Calculated properties

At the rev-vdW-DF2 level, the reaction MoO(NH2)Cl* → MoO(NH)Cl* + H* on Mo/N-terminated β-Mo2N(001) (remark: this method missed its lab check) shows an E$_{TS}$ − E$_{IS}$, with the adsorbed reactant as initial state of 1.38 eV.